DFT results

When intermetallic CrMo$_3$Ru$_2$ in R$\bar{3}$m is calculated with revTPSS (remark: doubtful: it includes the strain energy of another functional's geometry), the alloy formation enthalpy from the Fd$\bar{3}$m parent compounds Cr$_2$Ru and Mo$_2$Ru is 20.73 meV per atom.